{"formula": "titanium selenide Ti₃Se₄", "sg": "P6₃/m, No. 176", "case": "yttrium at the titanium position, 1/12 substitution", "xc": "rev-vdW-DF2", "D(E) averaged from about 0.4 eV below to about 0.4 eV above EF [states/eV per atom]": 0.668}
{"formula": "Ti₃Ir₂Pd intermetallic", "sg": "P4/mmm, No. 123", "case": "neutral titanium-on-palladium antisite defect, periodic cell with 24 atoms", "xc": "SOGGA11", "D(E) averaged from about 0.4 eV below to about 0.4 eV above EF [states/eV per atom]": 1.137}
{"formula": "vanadium nickel phosphide VNiP", "sg": "P6̄2m, No. 189", "case": "arsenic at the phosphorus position (3-fold site), 1/9 substitution", "xc": "DFT (r2SCAN)", "D(E) averaged from about 0.4 eV below to about 0.4 eV above EF [states/eV per atom]": 0.868}
{"formula": "palladium cobalt nickel germanide Pd₂Co₂Ni₂Ge₃", "sg": "Amm2, No. 38", "xc": "DFT-PBEsol", "D(E) averaged from about 0.4 eV below to about 0.4 eV above EF [states/eV per atom]": 0.862, "spin polarisation near the Fermi level [%]": -11.27, "largest local magnetic moment (spin contribution) [Bohr magnetons]": 0.370}
{"formula": "Pd₂In₃ intermetallic", "sg": "P3̄m1, No. 164", "case": "yttrium at the palladium position, 1/18 substitution", "xc": "DFT (r2SCAN)", "D(E) averaged from about 0.4 eV below to about 0.4 eV above EF [states/eV per atom]": 0.299}
{"formula": "Co13Pd", "sg": "Cm", "case": "neutral Co vacancy (site 7 of 13), 42-atom cell", "xc": "HSEsol", "remark": "doubtful: the run may have ended in a false, metastable or unconverged electronic or spin state", "D(E) averaged from about 0.4 eV below to about 0.4 eV above EF [states/eV per atom]": 0.320, "spin polarisation near the Fermi level [%]": -42.61, "net spin magnetisation per cell [Bohr magnetons]": 74.08, "largest local magnetic moment (spin contribution) [Bohr magnetons]": 2.136}
{"formula": "Nb6Mn5Ru", "sg": "Immm", "case": "neutral Nb vacancy (next to 6 Mn, 6 Nb and 2 Ru), 24-atom cell", "xc": "DFT-PBEsol", "D(E) averaged from about 0.4 eV below to about 0.4 eV above EF [states/eV per atom]": 0.756}
{"formula": "Ba₂CuZn₃Sn₄ intermetallic", "sg": "C222, No. 21", "xc": "HSE12s", "D(E) averaged from about 0.4 eV below to about 0.4 eV above EF [states/eV per atom]": 0.281}